Computed values

Nb5Cr4Fe(101) [P4/mmm], t_film = 9.0 Å by r2SCAN+rVV10 -> mean density of states in a window of roughly ±0.2 eV centred on EF 0.858 states/eV per atom, spin polarization near the Fermi level -20.02 %, largest local magnetic moment (spin contribution) 3.580 Bohr magnetons
NbTi5Si6 [Immm], Al replacing Si (site 1 of 3), on 1 of 12 sublattice sites by GGA-PBEsol -> substitutional energy 0.3 eV